Computed values

free-standing Hf0.5Zr0.5O2 slab (parent phase: polar orthorhombic Pca21, orientation: (111), cation layers: 6), polar axis c, Hf and Zr in alternate planes, with 1 × (OH⁻ added on the positive face and H⁺ added on the negative face), doped with 2 Gd for Hf and 1 O vacancy per 45 Å² cell, dopants in the outermost cation layer at the polarization's positive face / one-shot HSE06 on r2SCAN+rVV10 orbitals and geometries (remark: not checked against measurements; includes a lasting rearrangement of the host) / dopant solution energy (bixbyite Gd2O3 consumed, monoclinic HfO2 formed): -0.970 eV per Gd
a free-standing (101) film of 6 cation layers cut from tetragonal (P42/nmc) HfO2, indexed on a 3.6 × 3.6 × 5.2 Å cell, with 2 H2O taken up on each face, doped with 2 Gd for Hf and 1 O vacancy per 45 Å² cell, dopants in the second cation layer at the face with the lower vacuum level before doping / LDA on r2SCAN+rVV10 geometries (remark: not checked against measurements) / dopant solution energy (bixbyite Gd2O3 consumed, monoclinic HfO2 formed): -0.481 eV per Gd
slab model of the monoclinic ZrO2 (-111) surface (P21/c, free-standing, 6 cation layers), 2 H2O per side, doping 2 Gd_Zr and 1 V_O per 44 Å² cell, dopants in the cation layer under the surface one / LDA on r2SCAN+rVV10 geometries (remark: not checked against measurements) / dopant solution energy (bixbyite Gd2O3 consumed, monoclinic ZrO2 formed): 0.286 eV per Gd